Computed values

1. intermetallic RhCo3Ni (#44): GGA-PBEsol calculated E_gap 0.0 eV